We ran LAK on RbNaSe (P4/nmm) and found that its hole effective mass m_h* harmonically averaged over directions is 1.310 m₀. We ran r2SCAN meta-GGA on Rb2AuCl (R-3m) and found that its hole effective mass m_h* harmonically averaged over directions is 2.795 m₀. When AgZnGaTe3 (Cm) is calculated with r2SCAN meta-GGA (remark: doubtful), the hole effective mass m_h* harmonically averaged over directions is 0.185 m₀. When digallium pentatelluride (C2/m) is calculated with HSE06+D3(BJ), the hole effective mass m_h* harmonically averaged over directions is 0.229 m₀, the Hill-averaged shear modulus G_H is 19.95 GPa, the Hill-averaged Young's modulus is 48.50 GPa, the maximum zone-centre vibrational frequency of the computational cell is 260.5 cm⁻¹ and the Poisson's ratio (Voigt–Reuss–Hill average) is 0.216.